ZrSnS2Se2, nanosheet, both in-plane lattice constants changed by +1% | DFT (LDA) (remark: doubtful) | work function: 6.42 eV
Sr2Ni2CP2 (C2/m) | optB88-vdW (remark: doubtful: it includes the strain energy of another functional's geometry) | formation energy: -0.63 eV/atom
Cs2MnBr4 (cesium tetrabromomanganate(II)) (I4/mmm) | LDA+U (remark: not the ground state) | largest spin moment on one atom: 4.591 μB
Te2I (ditellurium iodide) (C2/m), +2.25% shear deformation between [001] and [010] | r2SCAN+D3(BJ) | computed band gap: 0.49 eV; vs experiment: unstrained Te2I (phase not stated): band gap = 0.69 eV (single crystal, thermal gap from conductivity, electrical conductivity vs temperature)
TaNb2Cr2N5 (Imm2) | TASK | density of states within about 0.2 eV of the Fermi level: 0.377 states/eV per atom | spin polarisation near the Fermi level: 12.00 % | largest spin moment on one atom: 3.193 μB
La2Te2S (R-3m), under biaxial strain of -3% in the (0001) plane | vdW-DF-cx | computed smallest direct gap: 0.937 eV
BaPbTa2Se6 (P4/mmm) | DFT-HSE06 (remark: doubtful) | density of states within about 0.2 eV of the Fermi level: 0.271 states/eV per atom
monoclinic nickel tungstate, 90° spiral magnetic order | DFT-HSE06 | computed band gap: 3.74 eV; vs experiment: NiWO4 (wolframite, P2/c): band gap = 2.97 eV